{"formula": "tetragonal LiFeO₄", "sg": "P4₂/n, No. 86", "xc": "r2SCAN+U", "net magnetic moment μ [μB/atom]": 0.0}
{"formula": "monoclinic WPb₂O₅", "sg": "C2/m, No. 12", "xc": "r2SCAN", "theoretical density [g/cm³]": 7.98, "energy relative to the most stable decomposition products [meV per atom]": 3, "E_coh per atom [eV per atom]": 5.35}
{"formula": "monoclinic FeCo₂Se₄", "sg": "C2/m, No. 12", "xc": "r2SCAN", "formation energy [eV per atom]": -0.3}
{"formula": "trigonal Fe₂BiKO₅", "sg": "P3, No. 143", "xc": "r2SCAN+U", "atomic volume [A^3/atom]": 16}
{"formula": "triclinic ScYTm₂O₆", "sg": "P1̄, No. 2", "xc": "PBE", "formation energy [eV per atom]": -3.6}
{"formula": "tetragonal ordered Mg₀.₃Zn₀.₇Te", "sg": "P4̄m2, No. 115", "xc": "HSE06", "calculated energy gap [eV]": 2.4}
{"formula": "monoclinic MnSi₂P₄", "sg": "Cm, No. 8", "xc": "PBE", "atomic volume [A^3/atom]": 16}
{"formula": "orthorhombic PbIrLi", "sg": "Pnma, No. 62", "xc": "r2SCAN", "theoretical density [g/cm³]": 11.93, "energy relative to the most stable decomposition products [meV per atom]": 159, "E_coh per atom [eV per atom]": 3.91, "density of states at the Fermi level [per eV per atom]": 0.54}
{"formula": "orthorhombic AlZnPSe", "sg": "Pmc2₁, No. 26", "xc": "a fit to the RPA's screening (on r2SCAN's bands)", "range-separation parameter [Å⁻¹]": 1.21}
{"formula": "hexagonal TiCl₃", "sg": "P6₃/m, No. 176", "xc": "PBE", "theoretical density [g/cm³]": 1.77, "energy relative to the most stable decomposition products [meV per atom]": 85, "E_coh per atom [eV per atom]": 3.98, "experiment": "TiCl3 (hexagonal): density = 2.64 g/cm³ (298 K); TiCl3 (phase not stated): cohesive energy = 3.93 eV per atom (heats of formation)"}
{"formula": "EuHf(BO3)2", "sg": "R-3", "xc": "r2SCAN", "remark": "the magnetic order is undecided", "largest site-resolved magnetic moment [Bohr magnetons]": 6.79, "saturation magnetization [T]": 0.67, "min(E_non-FM) − EFM [meV per magnetic atom]": 0.0}
{"formula": "orthorhombic La₄O₄TeSe₂", "sg": "Amm2, No. 38", "xc": "r2SCAN", "theoretical density [g/cm³]": 6.18, "energy relative to the most stable decomposition products [meV per atom]": 25, "E_coh per atom [eV per atom]": 6.19}
{"formula": "CsHoF4", "sg": "C2/m", "xc": "r2SCAN+rVV10", "formation energy [eV per atom]": -4.0}
{"formula": "orthorhombic RuCo₂Mn₃As₃", "sg": "Amm2, No. 38", "xc": "r2SCAN", "net magnetic moment μ [μB/atom]": 1.4}
{"formula": "KCaBi", "sg": "F-43m", "xc": "HSEsol", "formation energy [eV per atom]": -0.7}
{"formula": "Na2CuO2", "sg": "Immm", "xc": "r2SCAN", "net magnetic moment μ [μB/atom]": 0.0}
{"formula": "CsSbF6", "sg": "Cmcm", "xc": "PBE", "calculated direct band gap [eV]": 5.45}
{"formula": "orthorhombic WLi₂KO₃F₃", "sg": "Immm, No. 71", "xc": "r2SCAN+rVV10", "net magnetic moment μ [μB/atom]": 0.0}
{"formula": "Ag2TeBr4", "sg": "P-1", "xc": "r2SCAN+rVV10", "theoretical density [g/cm³]": 5.43, "energy relative to the most stable decomposition products [meV per atom]": 65, "E_coh per atom [eV per atom]": 2.44}
{"formula": "D022 Al₃Ta", "sg": "I4/mmm, No. 139", "xc": "PBE", "theoretical density [g/cm³]": 6.82, "energy relative to the most stable decomposition products [meV per atom]": -185, "E_coh per atom [eV per atom]": 4.92, "density of states at the Fermi level [per eV per atom]": 0.18, "experiment": "density = 7.02 g/cm³ (298 K), cohesive energy = 4.79 eV per atom (DO22, derived from heat of formation)"}
{"formula": "tetragonal SnTlCsBr₆", "sg": "P4₂/mmc, No. 131", "xc": "HSEsol", "calculated energy gap [eV]": 2.3}
{"formula": "rhombohedral VCa₄O₅", "sg": "R3̄m, No. 166", "xc": "r2SCAN+U+rVV10", "theoretical density [g/cm³]": 3.79, "energy relative to the most stable decomposition products [meV per atom]": 16}
{"formula": "hexagonal InGdO₃", "xc": "r2SCAN", "formation energy [eV per atom]": -2.8}
{"formula": "Ca5Mg12Al12", "sg": "I-43m", "xc": "r2SCAN", "theoretical density [g/cm³]": 2.20, "energy relative to the most stable decomposition products [meV per atom]": 33, "E_coh per atom [eV per atom]": 2.71, "density of states at the Fermi level [per eV per atom]": 0.40}